Calculated properties

ZnInGaO4 (R3m), Pt on Ga's site, ordered model, charge -1, Pt relaxed off the site, no free-carrier scattering, 1e20 defects/cm³ | PBEsol (partly with r2SCAN force constants) + T-matrix and Boltzmann transport (remark: the same calculation in r2SCAN missed its lab check on dopants that give free carriers; the defect's scattering is probably a little low; the real, disordered material conducts heat much less well) | mean phonon-defect scattering rate τ⁻¹ at 0.5 THz from the force-constant perturbation VK alone 0.041 ns⁻¹ | mean phonon-defect scattering rate τ⁻¹ at 1 THz from the force-constant perturbation VK alone 0.76 ns⁻¹ | mean phonon-defect scattering rate τ⁻¹ at 1.5 THz from the force-constant perturbation VK alone 5.1 ns⁻¹ | mean phonon-defect scattering rate τ⁻¹ at 2 THz from the force-constant perturbation VK alone 42 ns⁻¹ | mean phonon-defect scattering rate τ⁻¹ at 3 THz from the force-constant perturbation VK alone 58 ns⁻¹ | mean phonon-defect scattering rate τ⁻¹ at 4 THz from the force-constant perturbation VK alone 58 ns⁻¹
4H-SiC, yttrium dopant on a silicon site (Y_Si), 4H polytype, quasi-cubic (k) Si site, neutral, 1 unpaired electron, 1e20 defects/cm³ | r2SCAN + T-matrix and Boltzmann transport (remark: this method missed its lab check; leaves out scattering by the defect's spin or reorientation; rough, as its electronic state depends on the k-points) | mean phonon-defect scattering rate τ⁻¹ at 2 THz from the force-constant perturbation VK alone 1.1 ns⁻¹ | mean phonon-defect scattering rate τ⁻¹ at 3 THz from the force-constant perturbation VK alone 9.5 ns⁻¹ | mean phonon-defect scattering rate τ⁻¹ at 4 THz from the force-constant perturbation VK alone 140 ns⁻¹ | mean phonon-defect scattering rate τ⁻¹ at 6 THz from the force-constant perturbation VK alone 220 ns⁻¹ | mean phonon-defect scattering rate τ⁻¹ at 8 THz from the force-constant perturbation VK alone 120 ns⁻¹ | mean phonon-defect scattering rate τ⁻¹ at 12 THz from the force-constant perturbation VK alone 82 ns⁻¹